Crystal; Space group; Case; Method; Remark; Result
orthorhombic Ge1 Si1; Ama2, orthorhombic; (010) surface, 22.2 Å layer with hydrogen surface passivation; DFT-PBEsol; -; IP 4.50 eV
monoclinic Ge1 O6 Si2; C2, monoclinic; substitutional Al impurity at the Ge site, 1-in-4 replacement; DFT-PBEsol; -; "total spin magnetic moment of the cell 1 μ_B; max. atomic spin moment m_s 0.155 μ_B"
eta2-AlCu; C2/m, monoclinic; -; DFT-PBEsol; -; DOS within ~0.2 eV of E_F 0.202 states/eV per atom
PtNi5; Pmmm; -; DFT-PBE; -; "DOS within ~0.2 eV of E_F 1.637 states/eV per atom; degree of spin polarisation around E_F -75.34 %; max. atomic spin moment m_s 0.689 μ_B"
rhombohedral C1 N1 Ti2; R-3m, rhombohedral; substitutional Mn impurity at the Ti site, 1-in-14 replacement; DFT-PBE; -; "lattice constant a 3.021 Å; length of lattice vector c 14.85 Å; mean dopant–neighbour distance over the 6 closest atoms 2.118 Å; relative change in mean atomic volume -1.000 %"
orthorhombic lanthanum orthotantalate; -; (010) surface, 7.3 Å thin film; DFT-PBEsol; -; IP 6.46 eV
monoclinic Hf1 S3 Se1 Zr1; Cm, monoclinic; 2D sheet, 1L; PBE+D3(BJ); -; cleavage energy 0.40 J/m²
hexagonal Ag6 Ga1 Sn1; P-6m2, hexagonal; -; DFT-r2SCAN; -; volume 17.9 Å³ per atom
rhombohedral Cd2 S4 Te1 Zn3; R3m, rhombohedral; (11-20) surface, 8.1 Å thin film; PET-OMat-S (machine-learned potential); -; specific surface energy 0.15 J/m²
monoclinic Pd2 S2 Se1 Te1; P2_1, monoclinic; -; DFT-PBEsol; -; "average distance from Se to its 3 nearest neighbors 2.408 Å; average distance from Te to its 3 nearest neighbors 2.528 Å"
VNbO4; I41md; (110) surface, 9.4 Å film; DFT-HSE06; doubtful: this k-mesh is coarse for a metal; electron affinity (EA) 4.67 eV
hexagonal Br1 Co2 P1; P-6m2, hexagonal; (11-20) surface, 8.0 Å thin film; DFT-PBEsol; -; specific surface energy 0.76 J/m²
tetragonal Co2 Fe1 Ni2; I4/mmm, tetragonal; -; MEAM (force field); -; B_0 219 GPa
LaRh3B2; P6/mmm; neutral La vacancy, 36-atom cell, from the pure elements; DFT-r2SCAN; doubtful; energy of formation 2.65 eV
orthorhombic Cu1 Na3 O2; Ibam, orthorhombic; neutral vacant Na site (11-fold site), 24 atoms/cell; DFT-PBEsol; -; "average outward breathing displacement of the defect's nearest neighbours -0.089 Å; greatest distance moved by any host atom 0.398 Å"
orthorhombic Hf1 N2 Ti1; Pmmn, orthorhombic; (001) surface, 5.3 Å thin film; DFT-PBE; -; specific surface energy 2.21 J/m²